Simulation summary

Formula & Symmetry & Functional & Lightness in the CIE L*a*b* color space & a* & CIELAB yellow-blue coordinate b* & CIELAB chroma C* \\
\hline
AuCuCa & #187 & DFT-r2SCAN & 77 & 4 & 6 & 8 \\
Au3PdBa2Ge4 & #115 & DFT-r2SCAN & 77 & -2 & 10 & 10 \\
Y2Ni2In3 & C2/m & DFT-r2SCAN & 78 & 0.00 & 5 & 5 \\
Ta2VMn3 & P4/mmm & DFT-r2SCAN & 82 & 2 & 0.00 & 2 \\
La2ScAu3Al4 & P-4m2 & DFT-r2SCAN & 77 & 2 & 0.00 & 2 \\
La2Ni4GaSn3 & P-4m2 & DFT-r2SCAN & 72 & 4 & 3 & 5 \\
GaRuY & #62 & DFT-r2SCAN & 77 & 4 & 1 & 5 \\
Ba6Pt2Au & P-31m & r²SCAN+rVV10 & 77 & -6 & 19 & 20 \\
Co4AgSe8 & #216 & DFT-r2SCAN & 71 & -1 & 0.00 & 1 \\
In5ZrMg2 & #139 & DFT-r2SCAN & 87 & -1 & 1 & 2 \\
HfZr3Cu2 & P4/mmm & DFT-r2SCAN & 80 & -1 & 9 & 9 \\
Ti8C3N2 & #12 & DFT-r2SCAN & 76 & 1 & 8 & 8 \\
χ-Co3W & - & DFT-r2SCAN & 84 & 0.00 & -2 & 2 \\
In5PtSc & #123 & DFT-r2SCAN & 83 & -1 & 5 & 5 \\
Mn2YBaO5 & #123 & r²SCAN+U & 38 & -4 & -8 & 9 \\
SnPtLaSi & #11 & DFT-r2SCAN & 75 & -2 & 1 & 2 \\
Ga2AuTe4 & #111 & r²SCAN+rVV10 & 61 & -1 & -6 & 6 \\
SrInAl & C2/m & DFT-r2SCAN & 82 & -3 & 0.00 & 3 \\
Zn2Pd4Sr3 & #12 & DFT-r2SCAN & 77 & 0.00 & 6 & 6 \\
RhRuNiTa & #47 & DFT-r2SCAN & 83 & -2 & 0.00 & 2 \\
cubic Cu3As & - & DFT-r2SCAN & 78 & 0.00 & 6 & 6 \\
Mo4Nb3 & #139 & DFT-r2SCAN & 81 & 1 & 0.00 & 1 \\
Mn2ScYSi2 & #99 & DFT-r2SCAN & 75 & 0.00 & 4 & 4 \\
Sr10As4O3 & I4/mmm & r²SCAN+rVV10 & 47 & -5 & -18 & 19 \\